Simulation summary

HSE03 predicts that a SrAl(11-20) slab (R-3m) (6.7 Å film) (remark: doubtful: it includes the strain energy of another functional's geometry) has a surface energy of 0.68 J/m².
r²SCAN predicts that a fergusonite lutetium niobate(010) slab (C2/c) (16.2 Å film) has a surface energy of 1.35 J/m².
r²SCAN predicts that a Nb2V3Fe(10-10) slab (P6_3/mmc) (12.9 Å film) has a surface energy of 2.90 J/m².
GGA-PBEsol gives a Rh3Pd(110) slab (P4/mmm) (3.8 Å film) a surface energy of 2.58 J/m².
GGA-PBEsol gives the (010) surface of Pb3SnS4 (C2/m) (10.4 Å film) a surface energy of 0.52 J/m².
GGA-PBEsol gives the (100) surface of Cr5Co (Cmmm) (5.9 Å film) (remark: doubtful) a surface energy of 3.35 J/m².
DFT-LDA predicts that the (0001) surface of Mg2PtSn (P63/mmc) (12.6 Å film) (remark: doubtful: it includes the strain energy of another functional's geometry) has a surface energy of 1.03 J/m².
BEEF-vdW predicts that an YGaSe2(11-20) slab (R-3m) (8.1 Å film) (remark: doubtful: it includes the strain energy of another functional's geometry) has a surface energy of 0.60 J/m².
DFT-LDA gives an In3AsS2(100) slab (Immm) (7.9 Å film) (remark: doubtful: it includes the strain energy of another functional's geometry) a surface energy of 0.58 J/m².
GGA-PBEsol gives a Sc3Rh2(0001) slab (P-3m1) (11.0 Å film) a surface energy of 1.04 J/m².
PET-OMat-S (machine-learned potential) gives a RhNiCu2(11-20) slab (R-3m) (5.1 Å film) a surface energy of 2.05 J/m².
HISS gives an Au2Ag7Ga2(110) slab (C2/m) (13.9 Å film) (remark: doubtful: it includes the strain energy of another functional's geometry) a surface energy of 0.76 J/m².
HSE gives a BeZn3Se4(100) slab (I-42m) (11.0 Å film) a surface energy of 1.10 J/m².
r²SCAN+D3(BJ) gives a MgSc2Au2(100) slab (P4/mbm) (19.1 Å film) a surface energy of 1.81 J/m².
rMS-RPBEl gives an AuCuIn(001) slab (I4/mmm) (20.4 Å film) (remark: doubtful: it includes the strain energy of another functional's geometry) a surface energy of 0.64 J/m².
HISS gives a SrRuGe3(10-10) slab (P6_3/mmc) (10.6 Å film) (remark: doubtful: it includes the strain energy of another functional's geometry) a surface energy of 1.34 J/m².
r²SCAN predicts that an YGa3(111) slab (Pm-3m) (7.3 Å film) has a surface energy of 1.00 J/m².
WC predicts that an Y3Zn2Ga(110) slab (P4/mmm) (7.5 Å film) (remark: doubtful: it includes the strain energy of another functional's geometry) has a surface energy of 1.32 J/m².
MACE-MPA-0 (machine-learned potential) predicts that a (110) slab of ScNbO4 (scandium niobate) (C2/m) (3.7 Å film) has a surface energy of 0.59 J/m².
r²SCAN+rVV10 predicts that a CsYMnBr6(11-20) slab (P312) (10.5 Å film) has a surface energy of 0.27 J/m².
GGA-PBEsol predicts that a RuCoPbO6(11-20) slab (P312) (7.6 Å film) (remark: doubtful) has a surface energy of 0.90 J/m².
r²SCAN predicts that an ordered Ga0.5Al0.5P0.25Sb0.75(010) slab (Cm) (6.3 Å film) has a surface energy of 0.66 J/m².
GGA-PBEsol gives a BaPtNiAl5(100) slab (Imm2) (10.3 Å film) a surface energy of 1.36 J/m².
DFT-LDA predicts that a TiIn3(100) slab (I4/mmm) (8.3 Å film) (remark: doubtful: it includes the strain energy of another functional's geometry) has a surface energy of 1.29 J/m².